Simulation summary

1. CuAu-I-type Ga₂SbAs: PBE (remark: without LO-TO splitting) highest zone-center phonon frequency 224 cm-1